crystal & symmetry & theory & result \\
\hline
srebrodolskite (dicalcium ferrite) & - & r²SCAN+U & elongation of the equilibrium shape 1.12; flatness of the equilibrium shape 1.06; mean surface energy of the equilibrium shape 1.32 J/m²; formation energy of a 5 nm particle -2.323 eV per atom; sphericity of the equilibrium shape 0.96 \\
Y$_3$BiO$_6$ & No. 148 & r²SCAN+rVV10 & elongation of the equilibrium shape 1.07; flatness of the equilibrium shape 1; share of the equilibrium shape on its main form of face 23 %; mean surface energy of the equilibrium shape 1.13 J/m²; formation energy of a 5 nm particle -3.059 eV per atom; sphericity of the equilibrium shape 0.96 \\